Simulation summary

1. N2NbZr (space group P-6m2): DFT-PBEsol formation energy from the elements -1.6 eV per atom
2. cadmoselite (cadmium selenide): DFT-PBEsol formation energy from the elements -0.6 eV per atom [experiment: formation enthalpy = -136 kJ/mol (hexagonal)]
3. pyrite-type rhodium diselenide (space group Pa-3): DFT-PBE formation energy from the elements -0.4 eV per atom
4. Ag2Sc (space group I4/mmm): PET-OMAD-S (machine-learned potential) formation energy from the elements -0.3 eV per atom
5. KYO2 (space group R-3m): DFT-PBEsol formation energy from the elements -2.9 eV per atom
6. BGaP2 (space group P-4m2): DFT-PBE formation energy from the elements -0.2 eV per atom
7. VTaB2 (space group P-6m2): DFT-PBE formation energy from the elements 0.0 eV per atom
8. B6Hf2Mg (space group R-3m): DFT-PBE formation energy from the elements -0.7 eV per atom